{"compound": "gas-phase dissociative ionization e⁻ + InMe2(OSiH3) → InMe(OSiH3)⁺ + CH3 + 2 e⁻", "method": "ωB97M-V//ωB97X-D3(BJ)", "remark": "not checked against measurements", "thermochemical onset at 0 K [eV]": 9.41}
{"compound": "LuI2⁻ formation by electron attachment to gas-phase LuI3 with loss of a neutral iodine atom", "method": "B2GP-PLYP-D3(BJ)//ωB97X-D3(BJ)", "remark": "not checked against measurements", "thermochemical onset at 0 K [eV]": 1.94}
{"compound": "dissociative electron capture by gaseous MoO2F2 to give MoOF2 + O⁻", "method": "B2GP-PLYP-D3(BJ)//ωB97X-D3(BJ)", "remark": "not checked against measurements", "thermochemical onset at 0 K [eV]": 5.24}
{"compound": "the gas-phase ion-pair formation e⁻ + AlH → Al⁺ + H⁻ + e⁻", "method": "PBE0-D3(BJ)//ωB97X-D3(BJ)", "remark": "not checked against measurements", "thermochemical onset at 0 K [eV]": 8.38}
{"compound": "the gas-phase dissociative electron attachment e⁻ + RuH2(CO) → RuH2⁻ + CO", "method": "CCSD(T)//ωB97X-D3(BJ)", "remark": "not checked against measurements", "thermochemical onset at 0 K [eV]": 1.45}
{"compound": "the gas-phase dissociative ionization e⁻ + PtCl(CO) → PtCl + CO⁺ + 2 e⁻", "method": "CCSD(T)//ωB97X-D3(BJ)", "remark": "not checked against measurements", "thermochemical onset at 0 K [eV]": 16.58}
{"compound": "e + MnOCl2 → O + MnCl2+ + 2e (dissociative ionization, gas phase)", "method": "r2SCAN-D4//ωB97X-D3(BJ)", "remark": "not checked against measurements", "thermochemical onset at 0 K [eV]": 13.53}
{"compound": "gas-phase ion-pair formation e⁻ + Zr(MeCp)2(OMe) → Zr(MeCp)2⁺ + OCH3⁻ + e⁻", "method": "B2GP-PLYP-D3(BJ)//ωB97X-D3(BJ)", "remark": "not checked against measurements", "thermochemical onset at 0 K [eV]": 8.43}
{"compound": "gas-phase dissociative electron attachment e⁻ + TaCl5(NCMe) → TaCl5⁻ + MeCN", "system": "NCMe: acetonitrile", "method": "r2SCAN-D4//ωB97X-D3(BJ)", "remark": "not checked against measurements", "thermochemical onset at 0 K [eV]": -1.50}
{"compound": "gas-phase dissociative electron attachment e⁻ + TaMeCl4 → TaMeCl3 + Cl⁻", "method": "PBE0-D3(BJ)//ωB97X-D3(BJ)", "remark": "not checked against measurements", "thermochemical onset at 0 K [eV]": 0.33}
{"compound": "the gas-phase dissociative electron attachment e⁻ + BCl(NMe2)2 → B(NMe2)2⁻ + Cl", "method": "ωB97M-V//ωB97X-D3(BJ)", "remark": "not checked against measurements", "thermochemical onset at 0 K [eV]": 5.33}
{"compound": "the gas-phase dissociative electron attachment e⁻ + IrO2Cl2 → IrOCl2⁻ + O", "method": "CCSD(T)//ωB97X-D3(BJ)", "remark": "not checked against measurements; a large triples correction", "thermochemical onset at 0 K [eV]": 0.38}
{"compound": "gas-phase ion-pair dissociation e⁻ + ReO3(NH2) → ReO2(NH2)⁺ + O⁻ + e⁻", "method": "ωB97M-V//ωB97X-D3(BJ)", "remark": "not checked against measurements", "thermochemical onset at 0 K [eV]": 13.20}
{"compound": "gas-phase NH2⁺ formation via e⁻ + SnH2(NH2) → SnH2 + NH2⁺ + 2e⁻", "method": "PBE0-D3(BJ)//ωB97X-D3(BJ)", "remark": "not checked against measurements", "thermochemical onset at 0 K [eV]": 13.20}
{"compound": "fragmentation of a free BF molecule into the B⁻ anion and atomic fluorine upon electron capture", "method": "ωB97M-V//ωB97X-D3(BJ)", "remark": "not checked against measurements", "thermochemical onset at 0 K [eV]": 7.56}
{"compound": "gas-phase dissociative ionization e⁻ + MoO(Me-amd) → MoO⁺ + Me-amd + 2 e⁻", "system": "Me-amd: N,N'-dimethylacetamidinato", "method": "B2GP-PLYP-D3(BJ)//ωB97X-D3(BJ)", "remark": "not checked against measurements; a ground state's spin is unsure", "thermochemical onset at 0 K [eV]": 12.22}
{"compound": "gas-phase dissociative ionization e⁻ + Me2SO → CH3SO + CH3⁺ + 2 e⁻", "system": "parent molecule: dimethyl sulfoxide", "method": "r2SCAN-D4//ωB97X-D3(BJ)", "remark": "not checked against measurements", "thermochemical onset at 0 K [eV]": 12.14}
{"compound": "gas-phase dissociative ionization e⁻ + nHexNH2 → CH3CH2CH2CH2CH2CH2 + NH2⁺ + 2 e⁻", "system": "parent molecule: hexylamine", "method": "PBE0-D3(BJ)//ωB97X-D3(BJ)", "thermochemical onset at 0 K [eV]": 14.61}
{"compound": "the gas-phase dissociative electron attachment e⁻ + HCN → CH⁻ + N", "system": "parent molecule: hydrogen cyanide", "method": "B2GP-PLYP-D3(BJ)//ωB97X-D3(BJ)", "remark": "not checked against measurements", "thermochemical onset at 0 K [eV]": 8.41}
{"compound": "gas-phase dissociative ionization e⁻ + Mg(vinyl)Cl → Mg(vinyl) + Cl⁺ + 2 e⁻", "method": "PBE0-D3(BJ)//ωB97X-D3(BJ)", "remark": "not checked against measurements", "thermochemical onset at 0 K [eV]": 17.72}
{"compound": "dissociative electron capture by gaseous WOBr4 to give WBr4 + O⁻", "method": "B2GP-PLYP-D3(BJ)//ωB97X-D3(BJ)", "remark": "not checked against measurements", "thermochemical onset at 0 K [eV]": 4.84}
{"compound": "RuH(PF3)2⁻ formation by electron attachment to gas-phase RuH2(PF3)2 with loss of a neutral hydrogen atom", "method": "PBE0-D3(BJ)//ωB97X-D3(BJ)", "remark": "not checked against measurements", "thermochemical onset at 0 K [eV]": 0.72}
{"compound": "gas-phase ion-pair formation e⁻ + iBu → CH3CH(CH)CH3⁺ (rearranged) + H⁻ + e⁻", "system": "parent molecule: isobutyl radical", "method": "ωB97M-V//ωB97X-D3(BJ)", "remark": "not checked against measurements", "thermochemical onset at 0 K [eV]": 9.35}
{"compound": "e + CBr2 → Br + CBr+ + 2e (dissociative ionization, gas phase)", "method": "r2SCAN-D4//ωB97X-D3(BJ)", "thermochemical onset at 0 K [eV]": 11.71}
{"compound": "the gas-phase dissociative electron attachment e⁻ + Se(OEt) → Se⁻ + OEt", "method": "r2SCAN-D4//ωB97X-D3(BJ)", "remark": "not checked against measurements; a structure keeps a stray imaginary mode", "thermochemical onset at 0 K [eV]": 0.27}
{"compound": "the gas-phase dissociative electron attachment e⁻ + YCl2(SH) → YCl2 + SH⁻", "method": "CCSD(T)//ωB97X-D3(BJ)", "remark": "not checked against measurements", "thermochemical onset at 0 K [eV]": 1.78}
{"compound": "gas-phase NO⁺ formation via e⁻ + Ir(CO)2(NO) → Ir(CO)2 + NO⁺ + 2e⁻", "method": "CCSD(T)//ωB97X-D3(BJ)", "remark": "not checked against measurements; some of this molecule's thresholds have a large triples correction", "thermochemical onset at 0 K [eV]": 11.31}
{"compound": "gas-phase ion-pair dissociation e⁻ + AsO2 → AsO⁺ + O⁻ + e⁻", "method": "CCSD(T)//ωB97X-D3(BJ)", "remark": "not checked against measurements", "thermochemical onset at 0 K [eV]": 10.50}
{"compound": "gas-phase ion-pair dissociation e⁻ + PF2Cl → PFCl⁺ + F⁻ + e⁻", "method": "r2SCAN-D4//ωB97X-D3(BJ)", "remark": "not checked against measurements", "thermochemical onset at 0 K [eV]": 10.75}
{"compound": "gas-phase dissociative electron attachment e⁻ + RuMeCl → RuCl⁻ + CH3", "method": "CCSD(T)//ωB97X-D3(BJ)", "remark": "not checked against measurements; a ground state's spin is unsure", "thermochemical onset at 0 K [eV]": 0.77}
{"compound": "dissociative electron capture by gaseous TeH(CF3) to give Te(CF3) + H⁻", "method": "PBE0-D3(BJ)//ωB97X-D3(BJ)", "remark": "not checked against measurements", "thermochemical onset at 0 K [eV]": 2.10}
{"compound": "gas-phase ion-pair formation e⁻ + Se(iPr)2 → Se(iPr)⁻ + iPr⁺ + e⁻", "method": "B2GP-PLYP-D3(BJ)//ωB97X-D3(BJ)", "remark": "not checked against measurements", "thermochemical onset at 0 K [eV]": 8.02}